Computed values

K<sub>3</sub>Mn<sub>2</sub>P<sub>2</sub>F (space group Imm2) by r²SCAN -> formation energy -1.22 eV/atom
Lu3AsTe2Cl2 (space group Cmmm) by r²SCAN -> formation energy -1.88 eV/atom
Eu<sub>5</sub>Nb<sub>4</sub>O<sub>16</sub>(AsO<sub>4</sub>) (space group I4<sub>1</sub>/a) by r²SCAN -> formation energy -2.98 eV/atom
ordered W<sub>0.5</sub>Mo<sub>0.5</sub>Pt (space group Pmm2), without spin polarization by r²SCAN -> formation energy -0.30 eV/atom
NiH (space group Pm-3m) by r²SCAN -> formation energy 0.04 eV/atom [expt.: NiH (Fm-3m): formation enthalpy = -4.4 kJ/mol]
Cs<sub>3</sub>FeO<sub>3</sub> (space group C2/m) by r2SCAN+U -> formation energy -1.57 eV/atom
Cs<sub>2</sub>PtH<sub>2</sub> (space group P6<sub>3</sub>/mmc) by HSEsol -> formation energy -0.39 eV/atom
Sr3CdTa8O24 (space group P-31m) by HSE -> formation energy -2.97 eV/atom
CdPd<sub>2</sub>F<sub>6</sub> (space group P2<sub>1</sub>2<sub>1</sub>2) by r²SCAN -> formation energy -1.73 eV/atom
CsLaS<sub>2</sub> (space group R-3m) by HSEsol -> formation energy -2.10 eV/atom
ScSnSe2Cl (space group Pnma), no spin by GGA-PBE -> formation energy -1.30 eV/atom
KCaP3O9 (space group P-6c2) by r2SCAN0 -> formation energy -2.69 eV/atom
MnFeSiO<sub>4</sub> (space group P2<sub>1</sub>) by r2SCAN+U -> formation energy -2.32 eV/atom
LaZrGe<sub>3</sub> (space group P6<sub>3</sub>/mmc) by r²SCAN -> formation energy -0.81 eV/atom
GdBiSc<sub>2</sub>O<sub>6</sub> (space group Pmn2<sub>1</sub>) by r²SCAN -> formation energy -3.17 eV/atom
Rb<sub>2</sub>KCrO<sub>4</sub> (space group C2/m) by r2SCAN+U -> formation energy -1.98 eV/atom
EuFe<sub>2</sub>As<sub>2</sub> (space group I4/mmm) by GGA-PBE -> formation energy -0.59 eV/atom
AcAg<sub>3</sub>(PO<sub>4</sub>)<sub>3</sub> (space group Fm-3c) by r²SCAN -> formation energy -1.94 eV/atom
ThNiAl<sub>3</sub> (space group I4mm) by r²SCAN -> formation energy -0.61 eV/atom
MgTiN<sub>2</sub> (space group Fd-3m) by r²SCAN -> formation energy -1.56 eV/atom
CaYAlO<sub>4</sub> (space group Aem2) by r²SCAN -> formation energy -3.50 eV/atom
SrCoTeO<sub>6</sub> (space group P312) by r2SCAN+U -> formation energy -1.71 eV/atom
Ti<sub>5</sub>B<sub>4</sub>S<sub>3</sub> (space group P-6m2) by GGA-PBE -> formation energy -1.25 eV/atom
Ag<sub>2</sub>WS<sub>4</sub> (space group I-42m) by r²SCAN -> formation energy -0.39 eV/atom
Mg<sub>3</sub>Fe<sub>2</sub>O<sub>4</sub>(OH)<sub>4</sub> (space group P-3m1) by r2SCAN+rVV10 -> formation energy -1.93 eV/atom
CdCo2F6 (space group Immm) by r2SCAN+rVV10 -> formation energy -2.31 eV/atom
HoSbTe (space group P4/nmm) by GGA-PBE -> formation energy -1.08 eV/atom
Ba<sub>3</sub>CoN<sub>3</sub> (space group P6<sub>3</sub>/m) by GGA-PBEsol -> formation energy -0.56 eV/atom
AuAlSe<sub>2</sub> (space group P4<sub>2</sub>/m) by HSEsol -> formation energy -0.64 eV/atom
KH<sub>2</sub>PO<sub>2</sub> (space group C2/c) by r²SCAN -> formation energy -1.45 eV/atom
Zr<sub>3</sub>Te<sub>4</sub>S (space group R-3m) by r²SCAN -> formation energy -1.23 eV/atom
Nb<sub>3</sub>Se<sub>2</sub>I<sub>4</sub> (space group Cc) by r2SCAN+rVV10 -> formation energy -0.73 eV/atom